DFT results

1. triclinic TiCs3S3 [P-1]: HSE06 calculated least direct gap 1.36 eV, calculated band gap with spin-orbit coupling 1.29 eV
2. monoclinic Al3Y4Sr4Ba4SiO17N2F [Cm]: r²SCAN formation energy -3.17 eV per atom